Simulation summary

Ag3Au (C2/m, No. 12) was studied in MACE-MPA-0 (machine-learned potential), where its formation enthalpy equals 0.0 eV atom⁻¹. Within PET-OMat-S+D3(BJ) (machine-learned potential), an In-for-Mg substitution (In(Mg)) in SnZnMgGeO6 (R3, No. 146) (sublattice concentration 1/4) is found to have a substitution energy of 3.4 eV. A (10-10) slab of Sn2CuAu (approximately 7 Å thick, with Bi on the outermost Sn sites) was studied in DFT (PBEsol), where its average nearest-neighbor distance equals 2.638 angstrom, its thickness d from the bottommost to the topmost atom equals 6.209 angstrom and its separation between a replacement atom and the closest atom in the rest of the thin film equals 2.759 angstrom. The (111) surface of Co (Fm-3m) (16.1 Å film) was studied in DFT (PBEsol), where its computed bandgap equals 0.0 eV. Measurements on bulk Co (A1, Fm-3m) find a band gap of 0 eV (metallic, no gap). Within HSE06@PBE, the (10-10) surface of Ga5AlN6 (P31m) (4.8 Å film) is found to have a computed bandgap of 2.5 eV. A sheet of In2Ga2TeSe3 was studied in DFT-LDA (remark: doubtful), where its valence band maximum below the vacuum level equals 5.8 eV. an Al3CuNi(11-20) slab (P3m1, No. 156) (4.1-Å-thick slab) was studied in DFT (PBE) (remark: doubtful: it includes the strain energy of another functional's geometry), where its γ_surf equals 1.4 J/m2. A Zn-for-Tl substitution (Zn(Tl)) in In2TlNaC2 (P-6m2, No. 187) (sublattice concentration 1/4) was studied in DFT (PBEsol), where its lattice constant a equals 3.692 angstrom, its c-axis length equals 9.935 angstrom, its mean dopant–neighbour distance over the 18 closest atoms equals 3.542 angstrom and its relative change in volume per atom equals -1.069 %. A (110) film of TaAl (about 12 Å thick ({100} on the underlying cubic axes)) was studied in DFT-LDA, where its near-Fermi-level density of states (DOS, window half-width ≈ 0.2 eV) equals 0.554 states/eV per atom. Within DFT (PBEsol), neutral O at an interstitial site (O(i)) in BiHgCa (F-43m, No. 216) (simulation box of 24 atoms) is found to have a largest atomic shift in the host crystal of 0.838 angstrom. A sheet of Ge2SbBiSe5 (P3m1) (1 layer) was studied in DFT-LDA (remark: doubtful), where its valence band maximum below the vacuum level equals 5.3 eV. Within DFT (PBEsol), S substituting for N (site 3 of 4) in Ge3N4 (P31c) (1 in 16) is found to have a substitution energy of 2.4 eV.